DFT results

Task: estimate the r²SCAN+rVV10 result for a metal-ferroelectric-metal stack of (111)-oriented Pca2_1 Hf0.5Zr0.5O2 and Cu(111) electrodes at zero bias (monodomain ordered-alloy ferroelectric 6 cation layers thick, fcc Cu constrained to its in-plane lattice, abrupt interfaces, polarization with respect to Fm-3m fluorite) (remark: this method missed its lab check; the electrode is strained by up to 5.7%; includes any change in the interface's bonding).
Answer: change in the interfacial barrier E_C − E_F on ferroelectric switching (P away from minus toward the electrode) 0.11 eV, thick-film-scaled change in the interfacial barrier E_C − E_F on ferroelectric switching (P away from minus toward the electrode) 0.12 eV and effective charge-screening length l_eff 0.017 Å

Task: estimate the TASK on r²SCAN+rVV10 geometries result for a short-circuited TaN(110)/Hf0.5Zr0.5O2(001)/TaN(110) capacitor with a ferroelectric Pca2_1 film (single-domain ordered-alloy slab with 8 cation planes, rock-salt-structured TaN strained to match it, abrupt contacts, P = 0 for cubic fluorite) (remark: the same calculation in r2SCAN+rVV10 missed its lab check; includes any change in the interface's bonding).
Answer: change in the interfacial barrier E_C − E_F on ferroelectric switching (P away from minus toward the electrode) 0.72 eV

Task: estimate the PBEsol with a finer k-mesh on r²SCAN+rVV10 geometries result for a short-circuited W(110)/HfO2(001)/W(110) capacitor with a polar Pca2_1 film (t = 8 cation planes, W (bcc) strained to film, abrupt, single-domain, P relative to Fm-3m fluorite) (remark: the same calculation in r2SCAN+rVV10 missed its lab check; includes any change in the interface's bonding).
Answer: change in the interfacial barrier E_C − E_F on ferroelectric switching (P away from minus toward the electrode) -0.26 eV

Q: What does PBEsol on r²SCAN+rVV10 geometries give for a shorted capacitor of wurtzite AlN (0001) between Co-ended CoSi2(001) electrodes (8 cation planes thick, fluorite-type CoSi2 strained to fit the film, abrupt single-domain model) (remark: the same calculation in r2SCAN+rVV10 missed its lab check; an electrode reconstructed; includes any change in the interface's bonding)?
A: The change in the interfacial barrier E_C − E_F on ferroelectric switching (P away from minus toward the electrode) is 1.27 eV.

Task: estimate the spin-polarized r²SCAN+rVV10 on geometries relaxed without spin result for a P4mm PbTiO3(001) ferroelectric capacitor with SrO-terminated SrRuO3(001) top and bottom electrodes in short circuit (17-cation-layer film, TiO2 termination, biaxial epitaxial strain of -3%, SrRuO3 (cubic perovskite) strained to the film lattice, abrupt monodomain model) (remark: the same calculation in r2SCAN+rVV10 missed its lab check; sensitive to spin; carriers spilled into the film in r2SCAN+rVV10, so barriers and fields reflect a pinned band edge, not the interface; includes any change in the interface's bonding).
Answer: change in the interfacial barrier E_C − E_F on ferroelectric switching (P away from minus toward the electrode) 2.40 eV

Q: What does PBEsol with a finer k-mesh on r²SCAN+rVV10 geometries give for a P4mm BaTiO3(001) ferroelectric capacitor with SrO-terminated SrRuO3(001) top and bottom electrodes in short circuit (17-cation-layer film, TiO2 termination, biaxial epitaxial strain of -2.2%, SrRuO3 (cubic perovskite) strained to the film lattice, abrupt monodomain model) (remark: the same calculation in r2SCAN+rVV10 missed its lab check; sensitive to spin; a band edge is near the Fermi level in r2SCAN+rVV10, so carriers may spill into the film; includes any change in the interface's bonding)?
A: The change in the interfacial barrier E_C − E_F on ferroelectric switching (P away from minus toward the electrode) is 1.11 eV.

Q: What does r²SCAN+rVV10 give for tetragonal (P4mm) PbTiO3(001) sandwiched between short-circuited Pt(001) electrodes (21 cation planes thick, ending in PbO, fcc Pt strained to fit the film, abrupt single-domain model) (remark: this method missed its lab check; includes any change in the interface's bonding)?
A: The change in the interfacial barrier E_C − E_F on ferroelectric switching (P away from minus toward the electrode) is 0.34 eV, the thick-film-scaled change in the interfacial barrier E_C − E_F on ferroelectric switching (P away from minus toward the electrode) is 0.35 eV and the effective charge-screening length l_eff is 0.017 Å.

Q: What does PBEsol on r²SCAN+rVV10 geometries give for a shorted capacitor of polar (Pca21) Hf0.5Zr0.5O2 (111) between Ru(0001) electrodes (6 cation planes thick, ordered alloy, hcp Ru strained to fit the film, abrupt single-domain model, polarization counted from cubic fluorite, with W in place of all the outermost cations and 1 O added for each outermost cation at its top interface, at the top electrode) (remark: the same calculation in r2SCAN+rVV10 missed its lab check; includes any change in the interface's bonding)?
A: The change in the interfacial barrier E_C − E_F on ferroelectric switching (P away from minus toward the electrode) is 0.31 eV.

Task: estimate the PBEsol on r²SCAN+rVV10 geometries result for an MFM capacitor at V = 0 (film: Pca21 ZrO2 (001), both electrodes: TaC (111) with Ta termination) (t_FE = 8 cation layers, B1-TaC strained to the FE lattice, abrupt monodomain model, P vs. cubic fluorite) (remark: the same calculation in r2SCAN+rVV10 missed its lab check; includes any change in the interface's bonding).
Answer: change in the interfacial barrier E_C − E_F on ferroelectric switching (P away from minus toward the electrode) -0.53 eV

Task: estimate the RPBE on r²SCAN+rVV10 geometries result for a short-circuited W(110)/Hf0.5Zr0.5O2(001)/W(110) capacitor with a polar Pca2_1 film (8 cation planes thick, ordered alloy, bcc W strained to fit the film, abrupt single-domain model, polarization counted from cubic fluorite, with Y in place of all the outermost cations and 1/2 O removed for each outermost cation at its top interface, at the bottom electrode) (remark: the same calculation in r2SCAN+rVV10 missed its lab check; includes any change in the interface's bonding).
Answer: change in the interfacial barrier E_C − E_F on ferroelectric switching (P away from minus toward the electrode) -0.48 eV

Q: What does PBEsol on r²SCAN+rVV10 geometries give for (0001)-oriented WZ AlN between two shorted LaNiO3(001) electrodes terminated by NiO2 planes (8 cation planes thick, cubic perovskite LaNiO3 strained to fit the film, single domain) (remark: the same calculation in r2SCAN+rVV10 missed its lab check; an electrode reconstructed; an interface reacted; sensitive to spin; includes any change in the interface's bonding)?
A: The change in the interfacial barrier E_C − E_F on ferroelectric switching (P away from minus toward the electrode) is -0.16 eV.

Q: What does r²SCAN+rVV10 give for an MFM capacitor at V = 0 (film: Pca21 ZrO2 (001), both electrodes: TaN (111) with Ta termination) (t_FE = 8 cation layers, B1-TaN strained to the FE lattice, abrupt monodomain model, P vs. cubic fluorite) (remark: this method missed its lab check; an electrode reconstructed; includes any change in the interface's bonding)?
A: The change in the interfacial barrier E_C − E_F on ferroelectric switching (P away from minus toward the electrode) is -0.58 eV, the thick-film-scaled change in the interfacial barrier E_C − E_F on ferroelectric switching (P away from minus toward the electrode) is -0.49 eV and the effective charge-screening length l_eff is -0.040 Å.